First-principles data

r2SCAN run on tetragonal As₃Ga₂In (space group P4̄m2, No. 115), neutral In_Ga (site 2 of 3), pure-element reservoirs, 24-atom supercell finished: defect formation energy = 0.21 eV
HSE06 run on monoclinic As₂Ga₃P (space group Pm, No. 6), neutral v_As (site 4 of 4), pure-element reservoirs, 24-atom supercell (remark: doubtful: it includes the strain energy of another functional's geometry) finished: defect formation energy = 3.51 eV
LDA run on tetragonal copper zinc tin sulphide (Cu₂ZnSnS₄) (space group P4̄2c, No. 112), neutral Znᵢ, pure-element reservoirs, 32-atom supercell (remark: doubtful: it includes the strain energy of another functional's geometry) finished: defect formation energy = 1.09 eV
PBEsol run on monoclinic AlGaNP (space group Cm, No. 8), neutral v_P (site 3 of 3), pure-element reservoirs, 36-atom supercell finished: defect formation energy = 2.51 eV
r2SCAN run on rhombohedral barium bismuth oxide (BaBiO₃) (space group R3, No. 146), neutral v_Bi (site 1 of 2), pure-element reservoirs, 30-atom supercell (remark: doubtful: it includes the strain energy of another functional's geometry) finished: defect formation energy = 6.37 eV
BEEF-vdW run on tetragonal CSc₅Se₄ (space group I4/m, No. 87), neutral Cᵢ, pure-element reservoirs, 30-atom supercell (remark: doubtful: it includes the strain energy of another functional's geometry) finished: defect formation energy = -0.60 eV
LDA run on monoclinic HfSe₁₀Zr₄ (space group C2/m, No. 12), neutral v_Se (site 3 of 5), pure-element reservoirs, 30-atom supercell (remark: doubtful: it includes the strain energy of another functional's geometry) finished: defect formation energy = 3.27 eV
PBEsol run on MgLaPd2 (space group R-3m), neutral La vacancy, 64-atom cell, from the pure elements (remark: doubtful) finished: defect formation energy = 3.78 eV
r2SCAN run on tetragonal Ir₃PtSi₄Zr₂ (space group P4̄m2, No. 115), neutral Pt_Ir (5-fold site), pure-element reservoirs, 30-atom supercell finished: defect formation energy = -0.07 eV
r2SCAN run on trigonal Hf₆IrSb₂ (space group P31m, No. 157), neutral Ir_Hf (14-fold site), pure-element reservoirs, 27-atom supercell finished: defect formation energy = 1.13 eV
r2SCAN run on FrRb3Se2 (space group P-4m2), neutral Rb vacancy (site 1 of 3), 24-atom cell, from the pure elements finished: defect formation energy = 2.62 eV
PBEsol run on orthorhombic Cu₃GaHf₂ (space group Fmmm, No. 69), neutral Ga_Hf (next to 10 Cu, 2 Ga and 2 Hf), pure-element reservoirs, 36-atom supercell finished: defect formation energy = 0.84 eV